DFT results

At the HSE06 level, a neutral Pd vacancy (VPd) in CuPd2Fe (P4/mmm) (32-atom cell, from the pure elements) (remark: doubtful: it includes the strain energy of another functional's geometry) shows a ΔE_f of 1.6 eV.

According to optB88-vdW, neutral interstitial S (S_i) in ZnCd5S2Se4 (Cm) (36-atom cell, from the pure elements) (remark: doubtful: it includes the strain energy of another functional's geometry) has a ΔE_f of 1.1 eV.

At the MACE-MPA-0 (machine-learned potential) level, a neutral S vacancy (VS) (next to 1 Sn and 2 Th) in SnThRb2S4 (P2/m) (32-atom cell, from the pure elements) shows a ΔE_f of 4.0 eV.

According to PBEsol, a neutral Ba vacancy (VBa) in ordered Ba0.5Sr0.125Ca0.375 (P4/mmm) (32-atom cell, from the pure elements) has a ΔE_f of 1.2 eV.

At the LDA level, a neutral P-on-As antisite defect (PAs) (site 2 of 3) in ordered GaP0.625As0.375 (P1) (32-atom cell, from the pure elements) (remark: doubtful: it includes the strain energy of another functional's geometry) shows a ΔE_f of -0.1 eV.

According to PBEsol, a neutral Be vacancy in Be2Hf (P6/mmm) (36-atom cell, Hf-rich) has a ΔE_f of 1.5 eV.

At the LDA level, a neutral Ca vacancy (VCa) (14-fold site) in Ga3Ni2Ca3 (P-1) (32-atom cell, from the pure elements) (remark: doubtful: it includes the strain energy of another functional's geometry) shows a ΔE_f of 2.7 eV.

At the HSE06 level, a neutral N vacancy (VN) (site 2 of 7) in AlGa6N7 (Cm) (28-atom cell, from the pure elements) (remark: doubtful: it includes the strain energy of another functional's geometry) shows a ΔE_f of 4.1 eV.